| crystal | system | method | remark | l = 0 component of the spin population in the atom's PAW augmentation sphere [electrons] | atomic p spin population (PAW sphere) [electrons] |
|---|---|---|---|---|---|
| low-density non-crystalline InGaZnO4 (mass density 4.75 g/cm³) | O atom (neighbours Ga at 1.80 Å (which has 3 O), Zn at 1.89 Å (4 O), Zn at 1.96 Å (4 O); 2.88 Å from the defect) at an O vacancy holding one H (charge 0; as H on metal; the missing O was bonded to 1 Ga and 3 Zn; nearest metals Ga at 1.6 Å, Zn at 1.8 Å, Zn at 2.2 Å, Zn at 3.7 Å and Zn at 3.8 Å) | HSE06 on r²SCAN geometries | a learned potential made the glass; this form is never the stable one in HSE06 | 0.008 | 0.077 |